Computed values

* wurtzite aluminium nitride, defect pair of a boron dopant on an aluminum site and a zirconium dopant on an aluminum site ($\mathrm{B_{Al}}$–$\mathrm{Zr_{Al}}$), charge 0, spin 1/2, about C1 symmetry, nucleus: Al with 4 N at 1.87 to 1.91 Å, 3.03 Å from the atom with the most spin: r2SCAN on HSE06 geometries (remark: the isotropic part lacks core polarization) ²⁷Al isotropic hyperfine coupling constant 39.8 MHz, ²⁷Al dipolar hyperfine coupling b (A$_∥$ = a$_{iso}$ + 2b) 0.48 MHz
* α-Al2O3 (R-3c), Co on Al's site, charge -1, spin 3/2, about C3 symmetry, nucleus: Al with 6 O at 1.83 to 2.02 Å, 2.78 Å from the atom with the most spin, mean of 3 alike: PBEsol on HSE06 geometries (remark: the isotropic part lacks core polarization) ²⁷Al isotropic hyperfine coupling constant -0.19 MHz, ²⁷Al dipolar hyperfine coupling b (A$_∥$ = a$_{iso}$ + 2b) 0.83 MHz
* ZrSiO4 (I41/amd), Al on Si's site next to Y on Zr's site, charge -1, spin 1/2, about Cs symmetry, nucleus: Al with 4 O at 1.70 to 1.80 Å, part of the defect, 1.8 Å from the atom with the most spin: HSE06 (remark: the isotropic part lacks core polarization) ²⁷Al isotropic hyperfine coupling constant -23.1 MHz, ²⁷Al dipolar hyperfine coupling b (A$_∥$ = a$_{iso}$ + 2b) 1.48 MHz